DFT results

Ge$_{2}$Sc$_{2}$Te$_{5}$ (P$\bar{3}$m1, trigonal), uniaxial [0001] strain of +0.75%
functional: rev-vdW-DF2
strain averaged over the two transverse directions: -0.133 %

Sc4GaAl2N7 (R3m)
functional: PET-OMat-S+D3(BJ) (machine-learned potential)
remark: without LO-TO splitting
highest Γ-point phonon frequency: 710 cm^-1

HfSSe (P3m1, trigonal)
functional: rev-vdW-DF2
volume: 23.5 Å3/atom

TaZrLaO$_{6}$ (P312, trigonal)
functional: PET-OMat-S (machine-learned potential)
wavenumber of the lowest-lying optical phonon at the Brillouin zone centre (negative if imaginary): 72.41 cm^-1

Al$_{5}$In$_{2}$As$_{7}$ (I$\bar{4}$m2, tetragonal), under biaxial strain of -3% in the (110) plane
functional: PET-MAD-S 1.6 (machine-learned potential)
volume: 23.6 Å3/atom

Ga$_{3}$PAsSb (Imm2, orthorhombic), under biaxial strain of +0.5% in the (001) plane
functional: GGA-PBEsol
a-axis length: 4.077 Å
b-axis lattice constant: 4.078 Å
c-axis length: 17.12 Å
ρ: 5.096 g/cm3
⟨d$_{NN}$⟩: 2.460 Å
d$_{min}$(Ga–first shell): 2.411 Å

In3AlP2Sb2 (R3m), +1% uniaxial strain along [11-20]
functional: GGA-PBEsol
volume: 28.6 Å3/atom

wurtzite ZnS, under biaxial strain of +2.4% in the (0001) plane
functional: Stillinger-Weber (force field)
total energy per atom referenced to zero strain: 6.678 meV/atom
direction-averaged in-plane stress σ$_{ip}$ (positive for tension): 2.337 GPa